At the HSE06 ΔSCF level, an O atom (bonded to 1 C at 1.37 Å and 1 Si at 1.66 Å with an angle of 114°; bonded to the added C; 2.8 Å into the amorphous SiO2 from the interface) at interstitial C (charge +2; 3.9 Å into the amorphous SiO2 from the interface) in a stack of SiO2 on 4H-SiC(11-20) (remark: atoms' shifts narrowly missed their lab check; one small model of the interface; includes a wider rearrangement of the stack; not converged with the cell's size) shows a ΔBE (O 1s, same atom, with defect minus without) of 0.78 eV.

At the HSE06 level, Co_In in wurtzite InN (P6_3mc, #186) (remark: a charge may not be stable; this method missed its lab check) shows a most positive thermodynamically stable charge state of 1 e and a lowest stable defect charge state of 0.00 e.

According to r²SCAN on HSE06 geometries, B_i in monoclinic HfO2 (P2_1/c, #14) (charge +2, spin 1/2, about C1 symmetry, nucleus: O with 4 Hf at 2.08 to 2.27 Å, 2.43 Å from the atom with the most spin) (remark: this charge is never the stable one) has a CQ(¹⁷O) of -1.30 MHz and a spin-up minus spin-down electron count in the atom's Voronoi cell of 0.059 electrons.

According to r²SCAN (VASP), N_As at the ISF on the (111) plane in AsGa (F-43m, #216) (charge 0) has a Bader charge of N at the site nearest the fault plane of -1.4 e, a d_min(N–Ga) at the site closest to the fault plane of 2.073 Å, a distance of the N atom from its nominal position when occupying the site nearest the fault plane of 0.01 Å, a Bader charge of N far from the fault of -1.4 e, a d_min(N–Ga) far from the fault of 2.075 Å and a N off-site displacement (far from the fault plane) of 0.00 Å.